Cs-Sr-Bi compound CsSrBi [P4/nmm]
functional: PET-OMAD-S (machine-learned potential)
volume: 48.5 Å³/atom

cesium tetrabromopalladate [I4/mmm]
functional: hybrid DFT (HSE06)
volume: 44.4 Å³/atom